DFT results

Q: What does ωB97M-V//ωB97X-D3(BJ) give for the gas-phase ion-pair formation e⁻ + HfCp(OMe) → HfCp⁺ + OCH3⁻ + e⁻ (remark: not checked against measurements; spin-contaminated; a ground state's spin is unsure)?
A: The thermochemical threshold at 0 K is 9.77 eV.

Q: What does ωB97M-V//ωB97X-D3(BJ) give for the gas-phase ion-pair formation e⁻ + InCl(OEt) → In(OEt)⁺ + Cl⁻ + e⁻ (remark: not checked against measurements)?
A: The thermochemical threshold at 0 K is 6.64 eV.

Task: estimate the PBE0-D3(BJ)//ωB97X-D3(BJ) result for the gas-phase dissociative ionization e⁻ + InMe3(C2H4) → InMe2(C2H4) + CH3⁺ + 2 e⁻ (remark: not checked against measurements).
Answer: thermochemical threshold at 0 K 12.47 eV

Q: What does ωB97M-V//ωB97X-D3(BJ) give for the gas-phase dissociative ionization e⁻ + LaCl2(NHMe) → LaCl2⁺ + NHMe + 2 e⁻ (remark: not checked against measurements)?
A: The thermochemical threshold at 0 K is 9.86 eV.